Calculated properties

Formula & Space group & System & Method & Result \\
\hline
barium iron silicide BaFe₂Si₂ & I4/mmm, #139 & (101) slab, film thickness 3.8 Å & HSE & D(E) averaged from about 0.2 eV below to about 0.2 eV above EF 0.339 states/eV per atom; maximum atom-resolved spin moment 2.708 Bohr magnetons \\
Ni-Au-Zn compound NiAu₂Zn₃ & - & thin (101)-oriented layer, ≈9-Å-thick layer, indices in the ordered crystal's lattice basis & HSE03 & calculated Eg 0.00 eV \\